First-principles data

HfO4Ti (No. 119), Ga-for-Ti substitution, -1.6% (001) epitaxial strain, dopant fraction 1/5 / PBE+U / total spin magnetic moment of the cell: 1 μ_B / largest local spin magnetic moment μ_spin: 0.099 μ_B
CuPt-ordered InGaAs2 (R3m), neutral In vacancy, 28-atom cell / r²SCAN+D3(BJ)-ATM (remark: doubtful: the moment doesn't fit the electron count, so bands are partly filled on this k-mesh) / total spin magnetic moment of the cell: 0.819 μ_B / largest local spin magnetic moment μ_spin: 0.292 μ_B
GeN2OSi (No. 4), neutral N vacancy defect (next to 1 Ge and 2 Si), supercell of 30 atoms / PBEsol / total spin magnetic moment of the cell: 1 μ_B / largest local spin magnetic moment μ_spin: 0.211 μ_B
AlO3Y (No. 155), Sn-for-Al substitution, 1-in-8 replacement / r²SCAN+D3(BJ)-ATM / total spin magnetic moment of the cell: 1 μ_B / largest local spin magnetic moment μ_spin: 0.150 μ_B
antifluorite Li2Se (Fm-3m), As substituting for Se, 1 in 16 / PBE / total spin magnetic moment of the cell: 1 μ_B / largest local spin magnetic moment μ_spin: 0.290 μ_B
HfO8TiZr2 (No. 82), Sb-for-Ti substitution, 1-in-4 replacement / r²SCAN / total spin magnetic moment of the cell: 0.999 μ_B / largest local spin magnetic moment μ_spin: 0.253 μ_B
cubic CsLiMoO4, Co-for-Li substitution, 1-in-4 replacement / PBEsol / total spin magnetic moment of the cell: 2 μ_B / largest local spin magnetic moment μ_spin: 1.824 μ_B
As2Ga5P3 (No. 8), neutral As vacancy defect (site 2 of 2), supercell of 30 atoms / PBEsol+D3(BJ) (remark: doubtful) / total spin magnetic moment of the cell: 0.001 μ_B / largest local spin magnetic moment μ_spin: 0.000 μ_B
Ba2HfO6Zr (No. 123), Cl-for-O substitution (next to 1 Hf and 1 Zr), Cl doping level: 16.7% / PBEsol (remark: doubtful) / total spin magnetic moment of the cell: 0.128 μ_B / largest local spin magnetic moment μ_spin: 0.021 μ_B
Mg2O3Zn (No. 11), neutral Zn vacancy defect, supercell of 24 atoms / optB88-vdW / total spin magnetic moment of the cell: 1.995 μ_B / largest local spin magnetic moment μ_spin: 0.246 μ_B
AlSb (No. 156), Ti-for-Al substitution, 1-in-18 replacement / LDA / total spin magnetic moment of the cell: 1 μ_B / largest local spin magnetic moment μ_spin: 0.979 μ_B
Ta3NbN4O4 (Cm), Mo substituting for Ta (site 1 of 3), 1 in 12 / r²SCAN+rVV10 / total spin magnetic moment of the cell: 1 μ_B
Sc2Y2AlN5 (R3m), neutral Y vacancy (site 2 of 2), 30-atom cell / B3LYP (remark: doubtful) / total spin magnetic moment of the cell: 1 μ_B
tetragonal NiO6Sr2W, F-for-O substitution (6-fold site), 1-in-18 replacement / PBEsol (remark: doubtful) / total spin magnetic moment of the cell: 5 μ_B / largest local spin magnetic moment μ_spin: 1.412 μ_B
stannite Cu2HgSiTe4, Sb-for-Hg substitution, 1-in-4 replacement / AM05 (remark: doubtful) / total spin magnetic moment of the cell: 0.330 μ_B / largest local spin magnetic moment μ_spin: 0.152 μ_B
Cd3Mg2O6Zn (No. 8), Ag-for-Cd substitution (site 2 of 3), 1-in-6 replacement / PBEsol / total spin magnetic moment of the cell: 1 μ_B / largest local spin magnetic moment μ_spin: 0.248 μ_B
Mg3Zn2O5 (R-3m), neutral Mg vacancy (site 2 of 2), 40-atom cell / PBE / total spin magnetic moment of the cell: 1.998 μ_B / largest local spin magnetic moment μ_spin: 0.245 μ_B
Cu2ZnSnS4 (I-42m), neutral Zn-on-Sn antisite, 32-atom cell / PBEsol (remark: doubtful) / total spin magnetic moment of the cell: 0.000 μ_B
Pb3BrI5 (P3m1), Te substituting for I (site 1 of 5), 1 in 20 / revTPSS / total spin magnetic moment of the cell: 1 μ_B / largest local spin magnetic moment μ_spin: 0.265 μ_B
β-Si3N4 (P63/m), S substituting for N (site 2 of 2), 1 in 16 / LAK / total spin magnetic moment of the cell: 1 μ_B / largest local spin magnetic moment μ_spin: 0.101 μ_B
MoS2Te2W (No. 156), neutral Mo vacancy defect (next to 3 S and 3 Te), supercell of 36 atoms / PBEsol / total spin magnetic moment of the cell: 0.000 μ_B / largest local spin magnetic moment μ_spin: 0.000 μ_B
4H-Ge, substitutional In dopant (site 2 of 2), In doping level: 12.5% / PBE (remark: doubtful) / total spin magnetic moment of the cell: 0.154 μ_B / largest local spin magnetic moment μ_spin: 0.028 μ_B
Mn2SnW (No. 225), Ti-for-W substitution, Ti doping level: 25% / LDA / total spin magnetic moment of the cell: 0.888 μ_B / largest local spin magnetic moment μ_spin: 0.138 μ_B
SiGe5N8 (Pm), neutral Ge vacancy (site 1 of 5), 28-atom cell / mBJ / total spin magnetic moment of the cell: 4 μ_B / largest local spin magnetic moment μ_spin: 0.623 μ_B
AlAsInP (No. 25), neutral Al vacancy defect, supercell of 32 atoms / PBE (remark: doubtful: the moment doesn't fit the electron count, so bands are partly filled on this k-mesh) / total spin magnetic moment of the cell: 1.693 μ_B / largest local spin magnetic moment μ_spin: 0.133 μ_B
Mo4S3Se5 (No. 156), P-for-Se substitution (site 5 of 5), P doping level: 20% / LDA (remark: doubtful) / total spin magnetic moment of the cell: 0.416 μ_B / largest local spin magnetic moment μ_spin: 0.128 μ_B
AlCu2O4Sc (No. 164), N-for-O substitution (next to 1 Cu), 1-in-16 replacement / PBEsol / total spin magnetic moment of the cell: 1 μ_B / largest local spin magnetic moment μ_spin: 0.172 μ_B
Ge3N8Si3 (No. 174), neutral N on the Si site, supercell of 28 atoms / LDA (remark: doubtful) / total spin magnetic moment of the cell: 0.394 μ_B / largest local spin magnetic moment μ_spin: 0.085 μ_B
GeSi3O8 (P2/m), neutral Ge vacancy, 48-atom cell / r²SCAN (remark: doubtful: the moment doesn't fit the electron count, so bands are partly filled on this k-mesh) / total spin magnetic moment of the cell: 3.754 μ_B / largest local spin magnetic moment μ_spin: 0.376 μ_B
AuBr, Te-for-Br substitution in a sheet, Te doping level: 12.5% / PBEsol (remark: doubtful: the moment doesn't fit the electron count, so bands are partly filled on this k-mesh) / total spin magnetic moment of the cell: 0.582 μ_B / largest local spin magnetic moment μ_spin: 0.185 μ_B
InGaAlAs3 (Imm2), neutral As vacancy (next to 2 Al and 2 In), 30-atom cell / PBE+D3 (remark: doubtful: the moment doesn't fit the electron count, so bands are partly filled on this k-mesh) / total spin magnetic moment of the cell: 0.657 μ_B / largest local spin magnetic moment μ_spin: 0.130 μ_B
MgZn3O4 (P3m1), Au substituting for Mg, 1 in 4 / PW91 / total spin magnetic moment of the cell: 1 μ_B / largest local spin magnetic moment μ_spin: 0.371 μ_B